Calculated properties

crystal & symmetry & system & theory & remark & result \\
\hline
uncoated NiAl(110) substrate & - & ordered monolayer of the phosphonic acid C11H25O4P (R-PO(OH)2 → RPO3H* + ½ H2, R = 11-hydroxyundecyl), 4.33 molecules per nm², 1 per cell & rev-vdW-DF2 & this kind of calculation missed its lab check; such tilts were far too large & angle between the chain axis and the surface normal 37 deg \\
hydrogen-passivated silicon (110) surface outside the reaction site & - & reaction SiCl4(g) → SiCl3* + Cl* (dissociative adsorption) at two top atoms that face each other across a trough (bare Si and bare Si), 1.25 nm² cell & transition-state theory on HSE06-D3(BJ)//r2SCAN+rVV10 & r2SCAN+rVV10 missed its lab check on barriers & log10 of the reaction rate per free site in s⁻¹ from the gas at 1 Torr and 400 °C 0.5; log10 of the reaction rate per free site in s⁻¹ from the gas at 1 Torr and 600 °C 0.9; log10 of the reaction rate per free site in s⁻¹ from the gas at 1 Torr and 800 °C 1.2; log10 of the reaction rate per free site in s⁻¹ from the gas at 1 Torr and 1000 °C 1.4; lg(k/s⁻¹), adsorbed state → TS, at 400 °C 8.0; lg(k/s⁻¹), adsorbed state → TS, at 600 °C 9.0 \\
hafnium orthosilicate & I4$_1$/amd, no. 141 & substitutional copper impurity at the hafnium site ($\mathrm{Cu_{Hf}}$), charge 0, spin 3/2, about Cs symmetry, nucleus: O with 1 Si at 1.63 Å, 1 Cu at 1.98 Å and 1 Hf at 2.27 Å, 1.98 Å from the atom with the most spin & PBEsol on HSE06 geometries & a lower, rearranged state exists; the ground state is unsure & ¹⁷O A$_{iso}$ -21.4 MHz; uniaxial hyperfine constant b of the oxygen-17 nucleus (A∥ = a + 2b) -7.04 MHz; C$_Q$(¹⁷O) 4.80 MHz; spin density integrated over the atom's Voronoi cell 0.139 electrons \\
cobalt disilicide & Fm$\bar{3}$m, no. 225 & substitutional chromium impurity at the cobalt site ($\mathrm{Cr_{Co}}$), rich limits set by the pure elements or spontaneous vacancies, ignoring other compounds & DFT (r2SCAN) & not checked against measurements & heat of solution of bulk chromium at the Co-rich limit 2.44 eV; heat of solution of bulk chromium at the Si-rich limit 1.21 eV \\
Ni$_2$Al$_3$ & P$\bar{3}$m1, no. 164 & vacancy-assisted gold migration, on Al's site, paired with a vacancy of Al & DFT (r2SCAN) & this method missed its lab check & diffusion activation energy at constant vacancy concentration 0.83 eV \\
hafnium zirconate & Pc, no. 7 & substitutional aluminum impurity at the zirconium site ($\mathrm{Al_{Zr}}$), polar orthorhombic phase, Hf and Zr in alternate (001) planes, charge -1, C1 symmetry, atom: the defect's Al, with 6 O as neighbours & DFT (r2SCAN) & - & largest principal self-force constant with all other atoms frozen 13.7 eV/Å²; intermediate principal value of the onsite force-constant tensor Φ$_{ii}$ (all other atoms clamped) 11.4 eV/Å²; lowest eigenvalue of the single-atom Hessian (all other atoms frozen) 10.7 eV/Å² \\
aluminium nitride & - & substitutional hafnium impurity at the aluminum site neighboring a vacant aluminum site ($\mathrm{Hf_{Al}}$–$\mathrm{Va_{Al}}$), charge -1, spin 1/2, about C1 symmetry, nucleus: Al with 4 N at 1.87 to 1.90 Å, 1.87 Å from the atom with the most spin & r2SCAN on HSE06 geometries & - & spin density integrated over the atom's Voronoi cell -0.003 electrons \\
*CH$_2$C(CH)O → *CH$_2$C(C)O + *H on the Al/Ru-terminated RuAl(110) facet & - & - & r2SCAN+rVV10//rev-vdW-DF2 & the same calculation in rev-vdW-DF2 missed its lab check; the slab's lower magnetic state isn't used & energy barrier for the surface reaction from the adsorbed initial state 0.76 eV \\
NaCl-type Al$_{0.75}$Sc$_{0.25}$N with 2.08% Mg and 2.08% Hf substitution on the cation sublattice & - & stress-free, one quasi-random Al34Sc12HfMgN48 cell & HSE06 on r2SCAN+rVV10 geometries & the same calculation in r2SCAN+rVV10 missed its lab check & ΔE vs. wurtzite (B4) 149.7 meV per formula unit \\
wurtzite beryllia & P6$_3$mc, no. 186 & substitutional boron impurity at the beryllium site ($\mathrm{B_{Be}}$), charge -1, Cs symmetry & HSE06 at r2SCAN's lattice & - & average B–O bond length over 3 bonds to the defect B 1.533 Å \\
NiSi2 & Fm-3m & fluorite-type structure, in tension along [111], other stresses relaxed & DFT (r2SCAN) & past the first instability in r2SCAN & true stress at 27.5% tensile strain 26.6 GPa; true stress at 30% tensile strain 26.9 GPa; true stress at 32.5% tensile strain 26.1 GPa \\
a free-standing (010) film of 6 cation layers cut from polar orthorhombic (Pca21) HfO2 & - & polar axis c, 2×1 cell, bare, doped with 2 Al for Hf and 1 O vacancy per 53 Å² cell, dopants in the middle layers & one-shot HSE06 on r2SCAN+rVV10 orbitals and geometries & not checked against measurements; the doped film is only metastable; the k-mesh can miss a band edge & ionisation energy at the face with the higher vacuum level before doping 8.93 eV; surface ionization energy, face with the lower undoped-film vacuum level 8.65 eV; EA on the side with the higher vacuum level before dopant incorporation 3.78 eV; electron affinity on the side that had the lower vacuum level in the undoped film 3.50 eV; calculated energy gap (counting any surface states) 5.2 eV \\
ZrSiO4 & I41/amd & interstitial Ru, in the lowest form on its migration path & DFT (r2SCAN) & a rival form or path lies close; the supercell may bias an open shell's anisotropy; not checked against measurements & lowest principal elastic dipole moment at charge +1 and E$_F$ = E$_v$ (positive sign: defect expands the lattice) 7.3 eV; second-largest principal value of the elastic dipole tensor P$_{ij}$ at q = +1 with the Fermi level at the valence band edge (positive sign for expansion) 13.1 eV; largest principal value of the elastic dipole tensor in charge state +1 with the Fermi level at the VBM (positive for lattice expansion) 18.0 eV \\
clean monoclinic HfO$_2$(001) surface & - & Xe atom (bonded to 2 F) of intact adsorbed XeF2, coverage 0.95 per nm² & HSE06 ΔSCF on r2SCAN+rVV10 geometries & not checked against measurements; the surface is metastable, as it has a lower form; at best metastable, as a reacted form is lower; less sure, as electrons probably drifted into a level that the hole pulls down & XPS chemical shift of Xe 3d5/2 vs. Xe bonded to 2 F in XeF$_2$(g) -1.32 eV \\
H$_2$ on F-precovered Ru(0001) (11.8 F/nm²) & - & 1.02 nm² cell & r2SCAN+rVV10//rev-vdW-DF2 & the same calculation in rev-vdW-DF2 missed its lab check on clean surfaces; it may split as it lands; it binds differently on the clean surface & change in adsorbate binding energy from the clean surface (positive = weakened, negative = strengthened) 0.64 eV \\
[Ir(C$_2$O$_4$)(H$_2$O)$_4$]+ in water & - & octahedral, singlet, ligand bound by 2 carboxyl O; ligand, in any protonation state: oxalate & ωB97M-V/SMD//B3LYP-D4 with 12 explicit outer waters & - & summed IAO partial charge of the outer waters 0.55 e \\